Compound, Space group, Case, Method, Result
Ta2Ru2Ni3Si8, #160, -, MACE-MPA-0 (machine-learned potential), formation energy from the elements -0.3 eV/atom
Ge3Si13, Cm, -2% uniaxial strain along [100], GFN1-xTB (tight binding), atomic volume 22 A^3/atom